Simulation summary

With r²SCAN+rVV10, we obtain for the reaction 1/2 F2(g) → F(surface) on initially bare Pd(111), after adsorbing 11.4 F per nm² (0.79 nm² cell) (remark: this method missed its lab check; a rebuilt layer, which a real surface needn't reach; its electronic state is in doubt; r2SCAN+rVV10's magnetism here may be an artefact) a coverage-averaged reaction energy, 0 → this coverage of -2.28 eV and a ΔE_r averaged over the coverage interval starting at 7.6 nm⁻² and ending at this coverage of -2.09 eV.
Calculations on germanium incorporated on the aluminum sublattice adjacent to carbon incorporated on the oxygen sublattice (GeAl–CO) in corundum (aluminum(III) oxide) (charge 0, spin 1/2, about C1 symmetry, nucleus: Al with 5 O at 1.86 to 2.05 Å and 1 C at 2.03 Å, 2.03 Å from the atom with the most spin) with PBEsol on HSE06 geometries (remark: the isotropic part lacks core polarization) yield a ²⁷Al isotropic hyperfine coupling constant of 71.1 MHz and a ²⁷Al dipolar hyperfine coupling b (A_∥ = a_iso + 2b) of 7.61 MHz.
With DFT-r2SCAN, we obtain for an O atom (bonded to 1 In and 3 Zn; 3.10 Å from the defect) at an O vacancy (charge +2; the missing O was bonded to 4 Zn; nearest metals Zn at 1.9 Å, Zn at 2.0 Å, Zn at 2.1 Å, Zn at 2.9 Å and Zn at 3.3 Å) in amorphous oxide of In and Zn in the atomic ratio 1:5 (remark: not checked against measurements; a learned potential made the glass; without the cell's charged background, about 0.2 eV higher per unit of positive charge; with the core hole its sign may differ) an O 1s binding energy shift in the initial-state approximation, relative to the O mean in the pristine film of 0.37 eV and an initial-state oxygen 1s core-electron binding energy minus that of the same atom without the defect of 0.32 eV.
Calculations on a slab of Pca2_1 Hf₀.₅Zr₀.₅O₂(001) in contact on both sides with the Si face of short-circuited CoSi₂(001) electrodes (8 cation planes thick, ordered alloy, fluorite-type CoSi2 strained to fit the film, abrupt single-domain model, polarization counted from cubic fluorite, with 1/2 N added for each outermost cation at its top interface) with r²SCAN+rVV10 (remark: not checked against measurements; the electrode is strained by up to 5.1%) yield an average electron barrier of the two contacts, poled up minus poled down of -0.14 eV, an excess energy of the P↑ state over the P↓ state of 0.53 J/m^2 and a bias V_TE on the top electrode for degenerate ±P states (linear approximation) of -0.48 V.
With r²SCAN with a full core hole, we obtain for an O atom (neighbours Ga at 1.85 Å (which has 4 O), Ga at 1.92 Å (5 O), Ga at 1.98 Å (5 O)) in amorphous oxide of In and Ga in the atomic ratio 1:5 (melt-quench model no. 1, without defects, 1 eV smearing, energy calibration from the experimental ZnO peak position) (remark: such values missed their lab check; a learned potential made the glass) a leading-edge position of the O K-edge XAS at σ_abs = 0.25 Mb of 532.46 eV, an O K-edge XAS centroid (528–548 eV) of 538.99 eV, an O K-edge XAS peak position (1st of 3 peaks) of 534.1 eV, an O K-edge absorption peak energy (2nd of 3 peaks) of 538.5 eV and an energy of the 3rd of 3 peaks in the O K-edge XAS spectrum of 542.8 eV.
With rev-vdW-DF2, we obtain for the reaction Si(CH3)(OC(CH3)(CHC(CH3)(O)))* → acac* + SiCH3* on Pt(111) (acac: acetylacetonate) (remark: not checked against measurements) a ΔE_rxn (species adsorbed separately) of 0.63 eV.
With ωB97M-V/SMD//B3LYP-D4, we obtain for the wet-etch step in which aqueous H₂F₃⁻ breaks the Si-O bond of the SiO₂ cluster model Si(OSiH₃)₃-OSiH₃ (with 3 extra explicit water molecules and 1 M etchant, via an associative route) (remark: this method missed its lab check) a ΔG‡ at 25 °C (maximum rise in G from the reactants or any prior minimum) of 51.3 kJ mol⁻¹, a log10 of the Eyring rate constant per bond (s⁻¹) at 25 °C and 1 M etchant of 3.8 and a log_10 of the per-bond second-order Eyring rate constant (M⁻¹ s⁻¹) at 25 °C in the dilute limit of 3.8.
With HSE06 (relaxed in HSE06), we obtain for oxygen interstitial (O_i) in a-In-Ga-Zn-O with In:Ga:Zn = 10:1:1 (where at net charge 0 the defect is a peroxide dumbbell, its two O ends bound to In at 2.17/2.21 Å and 2.16/2.24 Å respectively) (remark: a learned potential made the glass; not checked against measurements, and a related check on crystals missed; the RPA puts such levels lower in energy; one site in one model; includes a lasting rearrangement of the glass) a (0/2-) thermodynamic transition level below the conduction band edge of 0.26 eV.
Calculations on an O atom (in C5H7O2; bonded to C, and to Ti of the surface; one of 2 alike) of reacted acetylacetone (enol) (split into C5H7O2 (on Ti) and H (on O)) on TiO₂(110) (rutile, clean surface) (at a coverage of 0.87/nm²) with r²SCAN+rVV10 (remark: other products may be lower) yield a bonded O–C distance of 1.28 Å, an adsorbate–substrate bond distance d(O–Ti) of 1.98 Å and a vertical offset Δz from the highest non-H atom of the pre-adsorption surface of 0.7 Å.
Calculations on NbN in Fm-3m (under a constant hydrostatic pressure of 4 GPa, in shear on (110) along [1-10], other stresses relaxed, stress and strain counted from the hydrostatic state) with DFT-r2SCAN (remark: in r2SCAN the structure is unstable, or nearly so, even before it's strained) yield an enthalpy change on shearing to 21% strain at constant pressure of 283.5 meV/atom.
With DD-PBE0 on r²SCAN geometries, we obtain for an extra Ru atom in amorphous Y2Si2O7 (charge +2, mean over cells) (remark: not checked against measurements; a learned potential made the glass; a lower path may be missing) an effective migration barrier over 10 Å, measured from the lowest site of 2.89 eV.
Calculations on an O atom (bonded to 2 In and 1 Ga; 2.78 Å from the defect) at interstitial H (charge +1; as a hydroxyl; nearest metals Zn at 2.4 Å, In at 2.5 Å, Zn at 2.5 Å, Ga at 2.6 Å and Zn at 2.7 Å) in amorphous In-Ga-Zn oxide (In:Ga:Zn = 3:2:1) with DFT-r2SCAN (remark: such values missed their lab check; a learned potential made the glass) yield a C_Q (e²qQ/h) of ¹⁷O of 5.15 MHz and an EFG asymmetry parameter η of 0.44.
Calculations on the reaction O-SiH2(SiH3)* + NH3 → O-SiH2(NH2)* + SiH4 (co-reactant's ligand exchange; following O-H* + Si3H8 → O-SiH2(SiH3)* + SiH4; the grafted Si is bonded to one O of the surface) on α-cristobalite SiO₂(101) surface with 4.9 single silanol groups/nm² (1.63 nm² supercell) with transition-state theory on RPBE//r²SCAN+rVV10 (remark: r2SCAN+rVV10 missed its lab check on barriers; a higher saddle may lie on the way) yield a log10 of the first-order rate constant in s⁻¹ for barrier crossing from the adsorbed state at 300 °C of -3.0 and a log10 of the first-order rate constant in s⁻¹ for barrier crossing from the adsorbed state at 400 °C of -0.8.
Calculations on an extra Ni atom in amorphous LaAlO3 (charge -1, mean over cells' lowest sites) with DFT-r2SCAN (remark: this method missed its lab check; a learned potential made the glass; charge or spin leaves the guest in some cells) yield a first-neighbour distance of the Ni atom of 1.88 Å.
Calculations on 3C-SiC:Zn (F-43m, 1.56% of Si sites, [Zn] = 7.6×10²⁰ cm⁻³) (non-SOC calculation, ordered array of neutral impurities, host at its undoped r2SCAN lattice constants) with LAK on r²SCAN geometries (remark: not checked against measurements; the valence band edge is ill-defined) yield a theoretical mean energy of the lowest minority-spin impurity band in the gap above the valence band edge of 0.21 eV, a theoretical lower edge of the lowest minority-spin in-gap impurity band relative to the VBM of 0.04 eV, a theoretical E_IB,top − E_VBM for the lowest minority-spin in-gap impurity band of 0.64 eV, a fractional occupancy of the lowest in-gap impurity band in the minority spin channel of 92 %, a PDOS weight on Zn of the lowest minority-spin in-gap impurity state of 19 % and a fraction of the lowest minority-spin in-gap impurity band localized on the neighbors of Zn of 42 %.
Calculations on a single adatom of Mo at a step of type A (square microfacet) on Os(0001) with DFT-PBEsol (remark: the same calculation in r2SCAN+rVV10 missed its lab check on metal adatoms) yield an E_ads at the step foot (vs. free atom, negative = bound) of -7.548 eV.
Calculations on titanium incorporated on the silicon sublattice adjacent to magnesium incorporated on the silicon sublattice (TiSi–MgSi) in beta-trisilicon tetranitride (charge -1, C1 symmetry, local vibrational mode: the 3rd highest of 4, mostly of atoms other than the defect's Mg, in a phonon gap) with HSE06 at r²SCAN's lattice (remark: its lab check passed, but had no case like this) yield a harmonic vibrational wavenumber of 791 1/cm.
With optB88-vdW//rev-vdW-DF2, we obtain for the reaction Al(N(CH3)2)2* + Ti(CH3)Cl3* → Al(N(CH3)2)2Cl* + Ti(CH3)Cl2* on Al-terminated Al3Ti(110) (remark: the same calculation in rev-vdW-DF2 missed its lab check) an E_act vs. separately adsorbed reactants of 0.57 eV.
Calculations on nitrogen incorporated on the oxygen sublattice adjacent to hafnium incorporated on the lanthanum sublattice (NO–HfLa) in A-lanthanum sesquioxide (charge 0, at a 4-fold site of O, C3v symmetry, local vibrational mode: the 3rd highest of 3, mostly of atoms other than the defect's N, 2-fold degenerate) with DFT-r2SCAN (remark: its lab check passed, but had no case like this; may lie within the host's longitudinal optical band) yield an isotopic shift in harmonic frequency on replacing the defect's ¹⁴N with ¹⁵N of -0.4 1/cm.
With DFT-r2SCAN, we obtain for Cu-on-Ni substitution at the coincidence heterointerface of Pnma NiSi(010) and WC-prototype TaN(0001) with Ta termination (lowest-energy site, one solute atom per 1.42 nm², 5:19 surface unit cell match, twist angle 7.4°, TaN strain 3.5% and -3%) (remark: an idealized interface, with no sites tried inside the TaN) a closest Cu-Si separation at the solute atom of 2.35 Å, a closest Cu-Ni separation at the solute atom of 2.41 Å, a closest Cu-Ta separation at the solute atom of 2.74 Å, a Bader partial charge of the Cu impurity atom of -0.26 e and a V_Vor(Cu solute) of 13.7 Å3.
Calculations on a single HF molecule on suspended single-layer h-BN containing a one-ring, six-atom vacancy with 6 singly H-terminated edge atoms (at the saddle point for passage through the sheet) with r²SCAN+rVV10 yield a pore expansion, average in-plane shift of the nearest H atoms away from the guest of 0.29 Å and a pore expansion, average in-plane shift of the nearest B atoms away from the guest of 0.11 Å.
Calculations on W substituting for Ru at the coincidence interface of RuAl(110) with N-terminated TiN(111) (one solute atom per 1.64 nm², with TiN strained 1.7% and -1.2% to fit a 13:21 surface-cell match at 11.3° rotation) with DFT-r2SCAN (remark: not checked against measurements; an idealized interface, with no sites tried inside the TiN; the host has moments that may be an artifact) yield a surface segregation energy from a substitutional site in bulk RuAl to the TiN fracture surface (negative if favorable) of -1.28 eV.
Calculations on a surface O atom (bonded to 2 Zr, and to Al of the adsorbate; level with the adsorbate-free surface's top heavy atom) beside intact adsorbed AlEt3 on clean monoclinic ZrO₂(-111) surface (at a coverage of 0.75/nm²) with r²SCAN+rVV10 yield a smallest bond length d(O–Zr) of 2.04 Å, a distance from O to its farthest bonded Zr neighbor of 2.12 Å and a length of the O-Al bond to the adsorbed species of 1.79 Å.
With DD-PBE0 on HSE06 geometries, we obtain for lithium incorporated on the gallium sublattice adjacent to iron incorporated on the gallium sublattice (LiGa–FeGa) in β-gallium sesquioxide (charge +1, spin 3, on the Ga site with 4 O at a mean 1.84 Å and the Ga site with 6 O at a mean 2.00 Å, about C1 symmetry, nucleus: Li with 4 O at 1.85 to 1.96 Å, part of the defect, 3.32 Å from the atom with the most spin) a ⁷Li isotropic hyperfine coupling constant of -0.78 MHz, an anisotropic ⁷Li hyperfine constant b (A∥ = a + 2b) of 0.49 MHz, a nuclear quadrupole coupling constant of lithium-7 of 0.18 MHz and a net unpaired spin inside the atomic Voronoi polyhedron of -0.003 electrons.
Calculations on a Zn atom (bonded to 4 O at 1.95 to 1.99 Å) in amorphous oxide of Ga and Zn in the atomic ratio 1:5 (defect-free, melt-quenched sample 3) with r²SCAN with semicore states (remark: such values missed their lab check; a learned potential made the glass) yield a nuclear quadrupole coupling constant C_Q of ⁶⁷Zn of 7.6 MHz.
With binary-encounter-Bethe (BEB) theory on G0W0 levels//ωB97X-D3(BJ), we obtain for gaseous RuOCl3 (name: trichlorooxoruthenium) (remark: not checked against measurements) an electron collisional ionisation rate coefficient in a Maxwellian plasma with kT_e = 2 eV of 2.9e-16 m³/s, an electron collisional ionisation rate coefficient in a Maxwellian plasma with kT_e = 3 eV of 2.8e-15 m³/s, an electron collisional ionisation rate coefficient in a Maxwellian plasma with kT_e = 5 eV of 2e-14 m³/s and an electron collisional ionisation rate coefficient in a Maxwellian plasma with kT_e = 10 eV of 1.1e-13 m³/s.
Calculations on gaseous YH(OMe)2 (name: hydridodimethoxoyttrium) with binary-encounter-Bethe (BEB) theory on G0W0 levels//ωB97X-D3(BJ) (remark: not checked against measurements) yield a peak value of the total electron ionisation cross-section Q_ion of 15.3 Å² and an electron energy at which the ionization cross section peaks of 76 eV.
Calculations on the reaction Al(acac)Cl* → AlCl* + acac* on Al/Cu-terminated θ-CuAl2(101) (acac: acetylacetonate) with RPBE//rev-vdW-DF2 (remark: DFT didn't follow the whole path) yield an intrinsic activation energy of the surface step, from the adsorbed reactant of 0.67 eV.
Calculations on the aqueous reaction SiF3(N(CH3)(SiH3)) + H3PO4 → SiH3(NHCH3) + SiF3(OP(O)(OH)2) (non-ionized species at 1 mol·L⁻¹ in pure water, solvent not modeled explicitly) with DLPNO-CCSD(T)/CBS//B3LYP-D4 plus ωB97M-V/SMD solvation (remark: checked against only a few measurements) yield a ΔG_rxn at 25 °C of -12.1 kJ mol⁻¹.
With LAK on r²SCAN geometries, we obtain for an O atom (bonded to 3 In and 1 Zn at 2.04 to 2.33 Å) in amorphous 2:1:3 indium-gallium-zinc oxide (defect-free, melt-quenched sample 5) (remark: such values missed their lab check; a learned potential made the glass) a C_Q (e²qQ/h) of ¹⁷O of -3.64 MHz.
With ωB97M-V/SMD//B3LYP-D4, we obtain for the transition state in the aqueous oxidation of the Si-H bond of Si(OSiH3)3-H (a cluster model of silicon's native oxide) by Cl2 (3 further explicit waters, etchant at 1 mol/L, one-step oxidation; at this point: Si-O forms, H-Cl forms, Si-H breaks, Cl-Cl breaks and H transfer) a Wiberg bond order (WBO) of the silicon–hydrogen bond to the leaving group of 0.82, an IAO charge on the central Si atom of 1.61 e, an IAO-derived partial atomic charge on the H being displaced of -0.22 e and a WBI of the forming Si–O bond of 0.32.
Calculations on the band of the bend of SiH bonded to three Si (4 modes per cell) at the reacting site after the step B2H6(g) → BH3* + BH3(g) (at two neighbouring top atoms (bare Si and bare Si)) on Si(111) covered with hydrogen except at the reacting site (cell area 1.2 nm²) with r²SCAN+rVV10 (remark: the product may have lower forms) yield a lowest harmonic frequency in the band of 614 1/cm and an upper end of the band's harmonic frequency range of 628 1/cm.